Calculated properties

rev-vdW-DF2 predicts that OSeW in P-6m2 (ε = -4.5% along [0001], all other strain components zero) has a nearest-neighbor distance averaged over all atoms of 2.309 Å, a shortest W–X distance (X in the first shell) of 2.116 Å and a longest W–X distance (X = first-shell neighbor) of 2.503 Å. DFT (PBEsol) gives Ba2CuO6Te in I4/mmm ((110)-plane biaxial strain: +3%, cell clamped out of plane) a nearest-neighbor distance averaged over all atoms of 2.150 Å, a shortest O–X distance (X in the first shell) of 1.933 Å and a longest O–X distance (X = first-shell neighbor) of 2.143 Å. DFT (PBE) gives trirutile-type Al2O6Te (remark: doubtful) a nearest-neighbor distance averaged over all atoms of 1.917 Å. DFT (PBEsol) gives HfO8Si2Zr in C222 (in the HfZrTi2O8 lattice) a nearest-neighbor distance averaged over all atoms of 1.893 Å and an average distance from the Si site to its 6 nearest neighbors of 1.908 Å. r2SCAN+D3(BJ) predicts that o-P2Si in Pbam (+3% shear deformation between [010] and [001]) has a nearest-neighbor distance averaged over all atoms of 2.240 Å, a shortest P–X distance (X in the first shell) of 2.232 Å and a longest P–X distance (X = first-shell neighbor) of 2.327 Å. DFT (PBE) predicts that CoMnNi6 in P4/mmm (ε = +3% along [001], all other strain components zero) has a nearest-neighbor distance averaged over all atoms of 2.506 Å, a shortest Ni–X distance (X in the first shell) of 2.506 Å and a longest Ni–X distance (X = first-shell neighbor) of 2.583 Å. r2SCAN meta-GGA gives Al8AsPSb6 in Amm2 (+1.8% shear deformation between [001] and [100]) a nearest-neighbor distance averaged over all atoms of 2.545 Å, a shortest P–X distance (X in the first shell) of 2.404 Å and a longest P–X distance (X = first-shell neighbor) of 2.458 Å. DFT (PBE) predicts that Ni2GeSi in Pmn21 (+2% biaxial strain in the (010) plane, other dimensions held) has a nearest-neighbor distance averaged over all atoms of 2.340 Å, a shortest Ge–X distance (X in the first shell) of 2.381 Å and a longest Ge–X distance (X = first-shell neighbor) of 2.829 Å. PBE+D3(BJ) predicts that S4SnV in P-3m1 (in the VSnSe4 lattice) has a nearest-neighbor distance averaged over all atoms of 2.515 Å and an average distance from the S site to its 3 nearest neighbors of 2.516 Å. DFT (PBE) predicts that Co4GeSi3 in R3 ((0001)-plane biaxial strain: -2.25%, cell clamped out of plane) has a nearest-neighbor distance averaged over all atoms of 2.307 Å, a shortest Si–X distance (X in the first shell) of 2.294 Å and a longest Si–X distance (X = first-shell neighbor) of 2.796 Å. DFT (PBEsol) predicts that Pb2SSe in R-3m ((0001)-plane biaxial strain: +4.5%, cell clamped out of plane) has a nearest-neighbor distance averaged over all atoms of 3.073 Å, a shortest Se–X distance (X in the first shell) of 3.130 Å and a longest Se–X distance (X = first-shell neighbor) of 3.130 Å. r2SCAN meta-GGA predicts that HfO4Si in P4/mmm (in the HfVO4 lattice) has a nearest-neighbor distance averaged over all atoms of 2.090 Å and an average distance from the Si site to its 8 nearest neighbors of 2.076 Å. DFT (PBEsol) predicts that MoN2Ti in P-3m1 (in the WMoN2 lattice) has a nearest-neighbor distance averaged over all atoms of 2.154 Å and an average distance from the Ti site to its 6 nearest neighbors of 2.142 Å. DFT-LDA predicts that B2CoFe2Ni in Fmm2 ((001)-plane biaxial strain: +2.25%, cell clamped out of plane) has a nearest-neighbor distance averaged over all atoms of 2.115 Å, a shortest Fe–X distance (X in the first shell) of 2.130 Å and a longest Fe–X distance (X = first-shell neighbor) of 2.682 Å. DFT (PBEsol) gives V2Si3Ge in Amm2 (on the lattice of W2Si3Ge) a nearest-neighbor distance averaged over all atoms of 2.595 Å and an average distance from the V site to its 10 nearest neighbors of 2.634 Å. DFT (PBEsol) gives wurtzite GaSb ((0001)-plane biaxial strain: +1%, cell clamped out of plane) a nearest-neighbor distance averaged over all atoms of 2.663 Å, a shortest Ga–X distance (X in the first shell) of 2.663 Å and a longest Ga–X distance (X = first-shell neighbor) of 2.665 Å. DFT (PBE) predicts that HfSn3S8 in R-3m (-1.5% uniaxial strain along [1-100], other dimensions held) has a nearest-neighbor distance averaged over all atoms of 2.578 Å, a shortest Hf–X distance (X in the first shell) of 2.573 Å and a longest Hf–X distance (X = first-shell neighbor) of 2.575 Å. DFT (PBEsol) gives LiHg in R-3m (remark: doubtful) a nearest-neighbor distance averaged over all atoms of 2.866 Å and a c-axis length of 13.22 Å. DFT (PBE) gives BaCaO6Ti2 in Fm-3m (in the BaSrTi2O6 lattice) a nearest-neighbor distance averaged over all atoms of 2.160 Å and an average distance from the Ca site to its 12 nearest neighbors of 2.821 Å. DFT (PBEsol) predicts that Cd3HgS3Se in P3m1 (in the HgZn3S3Se lattice) has a nearest-neighbor distance averaged over all atoms of 2.392 Å and an average distance from the Cd site to its 4 nearest neighbors of 2.411 Å. DFT-LDA gives H2KNa in P4/mmm (+1.5% shear deformation between [110] and [001]) a nearest-neighbor distance averaged over all atoms of 2.575 Å, a shortest Na–X distance (X in the first shell) of 2.575 Å and a longest Na–X distance (X = first-shell neighbor) of 2.579 Å. DFT (PBEsol) predicts that BaCaO6Sn2 in Fm-3m (in the BaCaTi2O6 lattice) has a nearest-neighbor distance averaged over all atoms of 2.122 Å and an average distance from the Sn site to its 6 nearest neighbors of 1.960 Å. r2SCAN meta-GGA predicts that HfN5Nb2Zr2 in R3m (ε = +1% along [0001], all other strain components zero) has a nearest-neighbor distance averaged over all atoms of 2.245 Å, a shortest Zr–X distance (X in the first shell) of 2.262 Å and a longest Zr–X distance (X = first-shell neighbor) of 2.318 Å. DFT (PBE) gives NiPdRu6Si4 in Pm ((001)-plane biaxial strain: -2.25%, cell clamped out of plane) a nearest-neighbor distance averaged over all atoms of 2.409 Å, a shortest Ni–X distance (X in the first shell) of 2.427 Å and a longest Ni–X distance (X = first-shell neighbor) of 2.826 Å.